formula & symmetry & system & theory & remark & result \\
\hline
rhombohedral CsSbTe₂ & R3m & +1.2% shear strain between [0001] and [11-20] & r2SCAN & - & calculated E_g^dir 1.381 eV \\
SrAu3Ga2 & P6/mmm & - & PBEsol & - & bulk modulus B 90 GPa \\
cubic AuPd₂Tl & Fm3̄m & - & r2SCAN & - & a 6.526 Å; density ρ 14.68 g cm⁻³; average nearest-neighbor distance 2.826 Å \\
tetragonal AlHgY₂ & P4/mmm & - & PBEsol & without LO-TO splitting & top zone-centre optical mode 234 1/cm \\
rhombohedral Cd₃Mg₅Te₈ & R3m & - & HSE06 & - & calculated electronic band gap 2.15 eV \\
tetragonal AsCaLi₂P & I4mm & - & PET-MAD-S 1.6 (machine-learned potential) & without LO-TO splitting & top zone-centre optical mode 426 1/cm \\
NbTa2Pt2Al4 & C222 & at 4 GPa & PBEsol & - & volume 15.7 Å³ per atom \\
2H-BaNiO₃ & - & -1% biaxial strain in the (11-20) plane & HSE06 & - & calculated E_g^dir 3.239 eV; E_strained − E_unstrained 2.121 meV/atom; avg. in-plane stress (+ = tension) -2.372 GPa \\
Sr2Fe4GeP3 & Amm2 & - & r2SCAN & - & a 5.478 Å; unit-cell edge length b 5.479 Å; c 11.07 Å; density ρ 5.639 g cm⁻³; average nearest-neighbor distance 2.388 Å; shortest center-to-vertex distance in the Ge coordination polyhedron 2.311 Å \\
rhombohedral AgO₃P & R3̄ & on the lattice of AgVO3 & PBEsol & doubtful: the gap is so narrow that the bands may be inverted & direction-averaged hole mass m_h (harmonic mean) 1.502 m0 \\
tetragonal Mo₈V & I4/mmm & - & r2SCAN & - & a 9.393 Å; c 3.134 Å; density ρ 9.833 g cm⁻³; average nearest-neighbor distance 2.701 Å; shortest center-to-vertex distance in the V coordination polyhedron 2.698 Å; maximum distance from V to its first-shell neighbors 2.698 Å \\
orthorhombic Au₂Co₃Mn₂NNi & Fmm2 & -0.75% biaxial strain in the (001) plane & MACE-MPA-0 (machine-learned potential) & - & E_strained − E_unstrained 0.993 meV/atom; avg. in-plane stress (+ = tension) -1.725 GPa \\
cubic PdRuTi₆ & Pm3̄ & - & MS-PBEl & - & density of states N(E) averaged over approximately E_F ± 0.2 eV 1.340 states/eV per atom \\
Pt3Ni5Ge3Si5 & Cm & at 9 GPa & HISS & - & density of states N(E) averaged over approximately E_F ± 0.4 eV 0.211 states/eV per atom \\
FeMnPtAu5 & Pmm2 & - & HSE06 & - & magnetic moment 1.02 Bohr magnetons per atom \\
orthorhombic Cd₃Mg₂S₄Se & Imm2 & - & PET-MAD-S 1.6 (machine-learned potential) & - & bulk modulus B 76 GPa \\